Calculated properties

We ran r2SCAN on NaGaAl2As2Se2 (P-4m2) and found that its net spin moment is 0.00 μ_B/atom.
We ran r2SCAN on Ba3Ca4Gd3Lu3NiTe12 (R3) and found that its shear modulus G is 22 GPa and its Young's modulus E is 55 GPa.
We ran r2SCAN on Hg2CdF6 (Cmce) and found that its formation energy per atom is -1.89 eV atom⁻¹.
We ran r2SCAN+rVV10 on FeScGeSe5 (P-1) and found that its cell volume per atom is 26.1 A^3/atom.
When CaY2Po4 (C2/m) is calculated with r2SCAN+rVV10, the shear modulus G is 20 GPa and the Young's modulus E is 50 GPa.
When NiCrF6 (R-3) is calculated with r2SCAN+rVV10, the cell volume per atom is 11.0 A^3/atom.
When Ca2Ga(CN2)2N (R3m) is calculated with r2SCAN, the crystallographic density Dx is 3.02 g/cm3, the formation energy ΔEcp relative to the most competing phases is 223 meV atom⁻¹ and the atomization energy per atom is 5.35 eV atom⁻¹.
We ran r2SCAN on the (102) face of Zr3Ti2Fe2Pd4Sn5 (P4_2/nmc) and found that its work function is 4.08 eV.
When TaNb4Fe4Ge4 (I4/m) is calculated with r2SCAN, the bulk modulus B is 182 GPa.
We ran r2SCAN+rVV10 on Ag2GaIO6 (R3) and found that its bulk modulus B is 117 GPa.
We ran r2SCAN on CoGe7 (R-3m) and found that its formation energy per atom is 0.04 eV atom⁻¹.
When NiAs2S4 (R-3m) is calculated with r2SCAN+rVV10, the net spin moment is 0.00 μ_B/atom.
When Sr3Ca2O5 (C2/m) is calculated with r2SCAN, the cell volume per atom is 15.8 A^3/atom.
When the (110) face of ZrTi3CrMn3Fe4 (Pm) is calculated with r2SCAN, the surface energy γ is 2.43 J/m².
We ran r2SCAN+U on Li10MnO6 (Pnma) and found that its crystallographic density Dx is 2.45 g/cm3.
When the (100) surface of Ba4Sb2Se (I-42d) is calculated with r2SCAN+rVV10 (remark: may be polar), the surface energy γ is 0.75 J/m².